antiparallel bilayer of GaSe-type InTe with its upper layer shifted 5/12 of the cell's long diagonal from AbbA AccA stacking, sites lettered from the bottom, anions in capitals, AbbA BaaB is at 1/3 by r²SCAN+rVV10 (remark: not checked against measurements) → energy relative to AbbA BaaB stacking 11.75 meV per unit cell, interlayer spacing between the facing atomic planes 3.492 Å
bilayer of GaSe-type GaInS2 (S-Ga-In-S from the bottom) with its upper layer shifted 5/6 of the cell's long diagonal from AbbA AccA stacking, sites lettered from the bottom, anions in capitals, AbbA BaaB is at 1/3 by r²SCAN+rVV10 (remark: not checked against measurements) → energy relative to AbbA BaaB stacking 46.70 meV per unit cell, interlayer spacing between the facing atomic planes 3.489 Å, electrostatic potential step (vacuum above minus below) -771.3 mV